Calculated properties

According to r²SCAN, amorphous Si39N34H27 at 2.230 g/cm³ (remark: a learned potential made the glass) has a low-frequency dielectric constant of 6.68.

According to r2SCAN with HSE06's shift, melt-quenched amorphous ZrSrYAlOx (Zr:Sr:Y:Al = 49:30:15:6) (remark: a learned potential made the glass) has a theoretical optical band gap (Tauc) of 5.29 eV and a refractive index at a wavelength of 633 nm of 1.989.

At the r²SCAN level, melt-quenched amorphous ZrHfAlOx (Zr:Hf:Al = 54:27:19) (remark: a learned potential made the glass) shows a low-frequency dielectric constant of 19.5.

According to r²SCAN, amorphous Ta53Hf25Al22 oxide (remark: a learned potential made the glass) has a low-frequency dielectric constant of 14.4.

At the r2SCAN+rVV10 level, melt-quenched amorphous Si-Mg-B-O-N (cation ratio Si:Mg:B = 65:30:5, N/(N+O) = 0.44) (remark: a learned potential made the glass) shows a material density of 2.819 g cm⁻³, a Young's modulus E of 146 GPa, an average cation CN of 4.18, a mean bond distance of 1.816 angstrom and a formation energy E_f of -2.07 eV/atom.

At the r²SCAN level, melt-quenched amorphous Zr-Sr-Al-La-O-N (cation ratio Zr:Sr:Al:La = 45:33:17:5, N/(N+O) = 0.38) (remark: a learned potential made the glass) shows a low-frequency dielectric constant of 17.7.

According to r2SCAN+rVV10, amorphous Al55Ca26P19 oxide (remark: a learned potential made the glass) has a material density of 2.930 g cm⁻³, a Young's modulus E of 95.1 GPa, an average cation CN of 4.83, a mean bond distance of 1.961 angstrom and a formation energy E_f of -3.13 eV/atom.

At the r2SCAN+rVV10 level, melt-quenched amorphous ZrAlOx (Zr:Al = 90:10) (remark: a learned potential made the glass) shows a material density of 5.270 g cm⁻³, a Young's modulus E of 127 GPa, an average cation CN of 6.27, a mean bond distance of 2.106 angstrom and a formation energy E_f of -3.62 eV/atom.